Task: estimate the DFT-r2SCAN result for monoclinic GaSr8Ge2 (C2/m, monoclinic).
Answer: mean Sr Bader volume 28.5 Å^3, mean Ga Bader volume 69.7 Å^3 and mean Ge Bader volume 57.5 Å^3

Q: What does DFT-r2SCAN give for tetragonal Nb3Ba4O10 (I4/mmm, tetragonal)?
A: The ε2 at 3 eV excluding the intraband (Drude) term is 0.38 and the ε2 at 5 eV excluding the intraband (Drude) term is 3.3.